α-cristobalite SiO2(101) with 4.9 single silanols per nm², band of the Ta-O stretch of OH bonded to Hf and Ta (one mode per cell) at the reacting site after the step Ta-O-H* + HfCl4 → Ta-O-HfCl3* + HCl (earlier: TaCl5 binds at O-H and loses Cl as HCl, then H2O replaces the grafted group's Cl with OH, releasing HCl (four times)), 1.6 nm² cell
functional: r2SCAN+rVV10
remark: such values missed their lab check in r2SCAN+rVV10; the product may have lower forms
harmonic frequency: 489 cm^-1